First-principles data

When Ni substituting for Hf at the I2 intrinsic stacking fault on (0001) in Hf (P6$_3$/mmc) is calculated with r²SCAN, the nearest-neighbor distance of Ni on the site nearest the fault plane is 2.755 Å, the d$_{NN}$(Ni) far from the fault is 2.66 Å and the ΔV$_{rel}$ at a site remote from the fault plane is -10.2 Å3.

We ran r²SCAN on an extra Ni atom in amorphous SrTiO3 (charge +2, mean over cells' lowest sites) (remark: this method missed its lab check; a learned potential made the glass) and found that its minimum interatomic distance to Ni is 1.92 Å.

When an extra Ni atom in amorphous Zn2SiO4 (charge -1, mean over cells' lowest sites) is calculated with r²SCAN (remark: this method missed its lab check; a learned potential made the glass), the minimum interatomic distance to Ni is 1.93 Å.